We ran DFT-r2SCAN on Sn2Ge in P-1, no. 2 and found that its formation energy is 0.03 eV per atom.